the gas-phase protolysis Ta(CH3)3Cl2 + PH3 → Ta(CH3)2(PH2)Cl2 + CH4 was studied in ωB97X-D3(BJ), where its Ta-P distance (new bond in the first product) equals 2.51 Å, its Ta-P Mayer bond order (new bond in the first product) equals 1.14, its Hirshfeld charge on the Ta in the first product equals 0.61 e, its H-C distance (new bond in the second product) equals 1.10 Å and its H-C Mayer bond order (new bond in the second product) equals 1.00.